Simulation summary

According to harmonic transition-state theory on optB88-vdW//rev-vdW-DF2, Rh(CH2CHCH2)* → Rh(CH2CHCH)* + H* on Rh(111) (remark: the same calculation in rev-vdW-DF2 missed its lab check on barriers) has a log10(k_f/s⁻¹) at 200 °C of 6.2, a log10(k_f/s⁻¹) at 300 °C of 7.2, a log10(k_f/s⁻¹) at 400 °C of 7.9 and a 300 °C reverse rate constant per site at unit coverages, log10(k/s⁻¹) of 6.2.
According to optB86b-vdW on r2SCAN geometries, Ag diffusing by the vacancy mechanism in iridium (Fm-3m) (replacing iridium, with an iridium-site vacancy as its partner) (remark: not checked against measurements) has a migration energy for three-dimensional diffusion of 2.49 eV, a highest saddle-point energy for solute jumps, relative to the most stable solute–vacancy pair of 1.07 eV and a binding energy of the solute–vacancy pair (positive values mean binding) of 0.17 eV.
According to HSE06 + Boltzmann transport with a constant mean free path, B2 CuSc (Pm-3m) (geometry optimized at the r²SCAN level) (remark: the same calculation in r2SCAN missed its lab check) has a 295 K Hall concentration (unsigned, from the mean Hall coefficient) of 20.1 ×10²² cm⁻³ and a Hall mobility per nm of mean free path at 295 K of 0.346 cm² V⁻¹ s⁻¹.
At the r²SCAN level, an O atom (bonded to 2 In, 1 Ga and 1 Zn; 3.58 Å from the defect) at interstitial H (charge -1; as a hydroxyl; nearest metals Zn at 2.4 Å, Ga at 2.5 Å, In at 2.5 Å, In at 2.8 Å and Ga at 3.2 Å) in InGaZnO4 in a low-density amorphous state at 5.53 g/cm³ (remark: such values missed their lab check; a learned potential made the glass; metals trap two of the electrons, and in HSE06 such forms are almost never as stable as charge +1; includes a lasting rearrangement of the glass; the sign means little, as η is near 1) shows an electric quadrupole coupling constant C_Q of the O-17 nucleus of -2.09 MHz and an EFG asymmetry parameter η of 0.94.
At the HSE06 level, the self-trapped-hole peroxide state (q = +2) in a-In-Ga-Zn-O with In:Ga:Zn = 1:1:2 (within a few Å of an O atom contributing to the VBM, initially fourfold coordinated by Ga (1.82 Å) and Zn (1.90, 2.03, 2.22 Å)) (remark: a learned potential made the glass; not checked against measurements, and a related check on crystals missed; a single hole may be bound too weakly; one site in one model; includes a lasting rearrangement of the glass) shows an effective U of the defect of -0.18 eV.
At the HISS level, F on O's site in amorphous Ga-Zn oxide (Ga:Zn = 2:1) (at an O site originally bonded to Ga at 1.85 Å, Ga at 2.03 Å, Zn at 2.12 Å, Zn at 2.15 Å) (remark: a learned potential made the glass; not checked against measurements; one site in one model; includes a lasting rearrangement of the glass) shows a transition level ε(+1/−1) measured down from the CBM of -0.24 eV.
According to r2SCAN+rVV10, the band of the antisymmetric N-H stretch of weakly hydrogen-bonded NH2 bonded to Si (4 modes per cell) at the reacting site before the step N-H* + Hf(MeCp)2Me(OMe) → N-Hf(MeCp)2(OMe)* + CH4 on β-Si3N4(0001) with 6.0 NH2 and 6.0 NH per nm² (1.5 nm² cell) (remark: such values missed their lab check in r2SCAN+rVV10) has an intensity-weighted band center in the harmonic approximation of 3600 cm^-1 and a harmonic wavenumber after deuteration (H → D) of 2654 cm^-1.
According to PBE0-D3(BJ)//ωB97X-D3(BJ), the gas-phase dissociative electron attachment e⁻ + Si(NMe2) → Si + NMe2⁻ (remark: not checked against measurements) has a thermodynamic threshold (T = 0 K) of 3.46 eV.
At the LAK on r2SCAN geometries level, an O atom (bonded to 1 In and 2 Ga; 3.63 Å from the defect) at interstitial H (charge -1; as H on metal; nearest metals In at 1.8 Å, Ga at 2.3 Å, Ga at 2.9 Å, In at 3.0 Å and Ga at 3.2 Å) in amorphous In-Ga oxide (In:Ga = 1:1) (remark: such values missed their lab check; a learned potential made the glass; usually not the lowest form at this charge) shows an electric quadrupole coupling constant C_Q of the O-17 nucleus of 6.47 MHz.
At the ωB97M-V//r2SCAN+rVV10 level, the reaction Hf* + CH3OH(g) → Hf(OCH3)* + H* (on O) at a top Hf atom (originally bonded to 6 O) on clean monoclinic HfO2(-111) surface (1.31 nm^2 surface supercell) (remark: not checked against measurements) shows a reaction energy of the ligand's uptake of -1.94 eV.
According to rev-vdW-DF2, PFO* → PF* + O* on Ru(0001) has an O–P distance in the transition state, breaking bond of 2.04 Å, a ν_imag of the transition state (magnitude, slab frozen) of 351 cm^-1, a net Bader charge of the adsorbate at the transition state of -0.67 e and a zero-point energy correction to the forward activation energy of -0.04 eV.
At the r2SCAN+rVV10 level, CrO2Cl2-adsorbed α-cristobalite SiO2 (101) surface, 4.9 single silanol groups/nm² (undissociated, 0.61 molecules/nm²) shows a surface distortion energy of 0.03 eV, a deformation energy of the adsorbate of 0.00 eV, an interaction energy between the distorted adsorbate and distorted surface of -0.49 eV, a non-local dispersion part of the adsorption energy of -0.26 eV, an adsorption-induced change in zero-point energy of 0.01 eV and a top harmonic vibrational wavenumber of the adsorbate of 1094 cm^-1.